Relaxed structures from a DFT study of Mo(CO)6 adsorbed on a free monolayer of WS2

They can include metastable forms and reference structures, such as a clean host or a free molecule. Learned potentials proposed many of the starting structures, and made any amorphous part.

A slab (C6MoO6S32W16), relaxed in r2SCAN+rVV10 with the first atom held:
61
Lattice="12.6823 0 0 -6.3411 10.9832 0 0 0 24" pbc="T T F"
S 1.585 0.915 5
S 4.755 0.914 5
S 7.926 0.912 5
S 11.096 0.912 5
S 0 3.661 5.002
S 3.169 3.658 5.003
S 6.339 3.659 5
S 9.512 3.659 5
S -1.586 6.405 5.003
S 1.585 6.404 5.004
S 4.753 6.403 5.001
S 7.927 6.404 4.999
S -3.17 9.15 4.999
S 0.001 9.149 5.002
S 3.171 9.15 5.003
S 6.34 9.15 4.999
W -0.002 1.829 6.561
W 3.17 1.828 6.565
W 6.341 1.828 6.562
W 9.511 1.828 6.562
W -1.586 4.575 6.564
W 1.585 4.574 6.566
W 4.755 4.573 6.564
W 7.926 4.573 6.561
W -3.171 7.32 6.564
W -0.001 7.32 6.566
W 3.17 7.32 6.565
W 6.341 7.318 6.56
W -4.756 10.066 6.559
W -1.584 10.066 6.561
W 1.586 10.065 6.564
W 4.756 10.066 6.565
S 1.58 0.911 8.123
S 4.758 0.912 8.124
S 7.926 0.914 8.125
S 11.096 0.915 8.124
S -0.001 3.658 8.127
S 3.17 3.657 8.129
S 6.341 3.658 8.125
S 9.51 3.659 8.125
S -1.587 6.405 8.128
S 1.585 6.405 8.128
S 4.757 6.405 8.126
S 7.924 6.402 8.123
S 6.345 9.147 8.122
S -3.171 9.155 8.122
S -0.001 9.151 8.126
S 3.172 9.151 8.128
O 3.156 1.21 11.12
O -3.621 7.55 11.079
O 5.257 10.286 11.107
C 2.591 0.405 11.699
C -4.035 8.437 11.667
C 6.233 10.175 11.688
Mo -4.745 9.982 12.824
C 0.912 0.502 14.043
C 6.957 8.606 13.991
C -3.079 9.793 14.009
O 6.413 7.843 14.642
O 0.532 1.333 14.726
O -2.155 9.686 14.669

A slab (C6MoO6S32W16), relaxed in r2SCAN+rVV10 with the first atom held:
61
Lattice="12.6823 0 0 -6.3411 10.9832 0 0 0 24" pbc="T T F"
S 1.585 0.915 5
S 4.754 0.915 5.002
S 7.925 0.914 5.001
S 11.097 0.914 5.003
S -0.001 3.662 5.003
S 3.169 3.661 5.004
S 6.339 3.662 5.003
S 9.509 3.659 5.003
S -1.587 6.406 5.001
S 1.586 6.406 5.004
S 4.755 6.406 5.005
S 7.925 6.405 5.004
S -3.171 9.151 5.002
S 0 9.152 5.002
S 3.17 9.152 5.004
S 6.339 9.15 5.003
W 0 1.83 6.564
W 3.169 1.83 6.565
W 6.339 1.83 6.563
W 9.511 1.828 6.564
W -1.588 4.576 6.564
W 1.584 4.576 6.566
W 4.754 4.575 6.567
W 7.925 4.575 6.567
W -3.171 7.321 6.565
W -0.001 7.322 6.563
W 3.17 7.322 6.567
W 6.341 7.321 6.567
W -4.757 10.066 6.562
W -1.586 10.067 6.564
W 1.584 10.067 6.565
W 4.755 10.067 6.566
S 1.585 0.912 8.125
S 4.755 0.914 8.126
S 7.922 0.915 8.125
S 11.1 0.916 8.126
S -0.004 3.662 8.126
S 3.168 3.659 8.129
S 6.34 3.659 8.129
S 9.51 3.656 8.127
S -1.584 6.408 8.125
S 1.583 6.407 8.129
S 4.755 6.406 8.13
S 7.927 6.405 8.129
S -3.172 9.152 8.126
S -0.001 9.152 8.127
S 3.169 9.153 8.129
S 6.342 9.152 8.128
O 9.477 0.591 11.099
O 1.101 2.443 11.1
O -2.648 5.222 11.109
C 10.072 1.375 11.678
C 0.122 2.549 11.678
C -2.258 4.319 11.688
Mo -1.579 2.74 12.818
C 11.771 1.199 13.998
C 9.447 2.929 14.016
C -0.573 4.067 14.018
O 12.146 0.348 14.659
O 8.529 3.03 14.687
O -0.013 4.799 14.692

A slab (C6MoO6S32W16), relaxed in r2SCAN+rVV10 with the first atom held:
61
Lattice="12.6823 0 0 -6.3411 10.9832 0 0 0 24" pbc="T T F"
S 1.585 0.915 5
S 4.758 0.914 4.998
S 7.927 0.913 4.998
S 11.101 0.914 5
S 0.002 3.661 5.007
S 3.171 3.663 5.001
S 6.342 3.662 5
S 9.514 3.662 5
S -1.584 6.404 5.002
S 1.588 6.404 5.003
S 4.758 6.407 5.003
S 7.928 6.407 5.002
S -3.17 9.151 5.001
S 0.001 9.151 5
S 3.173 9.151 5.001
S 6.343 9.151 5.002
W 0.002 1.829 6.566
W 3.173 1.83 6.559
W 6.343 1.83 6.561
W 9.512 1.829 6.559
W -1.584 4.575 6.567
W 1.587 4.576 6.568
W 4.758 4.576 6.564
W 7.928 4.575 6.563
W -3.169 7.321 6.565
W 0.002 7.321 6.562
W 3.172 7.321 6.565
W 6.343 7.321 6.566
W -4.754 10.067 6.563
W -1.584 10.067 6.562
W 1.587 10.067 6.562
W 4.758 10.067 6.564
S 1.592 0.915 8.123
S 4.758 0.915 8.123
S 7.928 0.915 8.123
S 11.094 0.915 8.123
S 0.001 3.659 8.133
S 3.175 3.656 8.125
S 6.343 3.659 8.125
S 9.51 3.655 8.123
S -1.582 6.409 8.126
S 1.585 6.409 8.127
S 4.757 6.405 8.128
S 7.928 6.405 8.128
S -3.169 9.152 8.126
S 0.001 9.152 8.124
S 3.172 9.152 8.126
S 6.343 9.153 8.128
O 0.01 0.844 11.075
O -2.329 4.897 11.119
O 2.235 4.906 11.148
C -0.016 1.81 11.684
C -1.51 4.377 11.72
C 1.411 4.391 11.746
Mo -0.056 3.488 12.869
C 11.165 2.599 14.005
C 1.39 2.638 14.055
C -0.088 5.117 14.119
O 10.351 2.104 14.634
O 2.192 2.171 14.718
O -0.105 6.015 14.823

A slab (C6MoO6S32W16), relaxed in r2SCAN+rVV10 with the first atom held:
61
Lattice="12.6823 0 0 -6.3411 10.9832 0 0 0 24" pbc="T T F"
S 1.585 0.915 5
S 4.756 0.915 5
S 7.926 0.916 4.997
S 11.097 0.916 4.997
S -0.001 3.66 4.997
S 3.17 3.659 4.996
S 6.342 3.66 4.997
S 9.511 3.661 4.998
S -1.587 6.407 4.997
S 1.585 6.407 4.994
S 4.756 6.407 4.994
S 7.927 6.407 4.997
S -3.171 9.153 5
S -0.002 9.154 4.997
S 3.17 9.153 4.995
S 6.343 9.154 4.997
W 0 1.831 6.562
W 3.17 1.83 6.562
W 6.341 1.831 6.562
W 9.512 1.83 6.559
W -1.585 4.577 6.559
W 1.586 4.577 6.557
W 4.755 4.577 6.557
W 7.926 4.577 6.559
W -3.171 7.322 6.562
W 0 7.322 6.557
W 3.17 7.322 6.557
W 6.34 7.322 6.557
W -4.756 10.068 6.562
W -1.585 10.068 6.562
W 1.585 10.067 6.557
W 4.756 10.067 6.557
S 1.584 0.916 8.125
S 4.757 0.916 8.125
S 7.928 0.912 8.12
S 11.095 0.912 8.12
S 0.002 3.664 8.12
S 3.17 3.663 8.121
S 6.339 3.664 8.12
S 9.511 3.661 8.124
S -1.582 6.407 8.12
S 1.586 6.407 8.12
S 4.755 6.407 8.12
S 7.923 6.407 8.12
S -3.171 9.152 8.126
S 0.001 9.152 8.122
S 3.17 9.152 8.12
S 6.339 9.152 8.122
O -0.866 2.349 11.091
O 7.166 2.313 11.083
O -3.18 6.325 11.101
C 8.009 2.798 11.681
C 10.967 2.817 11.693
C 9.491 5.354 11.702
Mo 9.478 3.645 12.843
C 9.484 1.954 14.008
C 8.018 4.475 14.025
C -1.775 4.471 14.065
O 9.493 1.012 14.652
O 7.21 4.942 14.681
O -0.988 4.926 14.755
